{"compound": "FeSc24Se23S24", "space_group": "P1", "method": "r²SCAN", "formation energy per atom [eV/atom]": -1.69}
{"compound": "barium rhodium arsenide BaRh4As12", "space_group": "Im-3", "method": "r2SCAN+rVV10", "volume [Å^3/atom]": 18.7}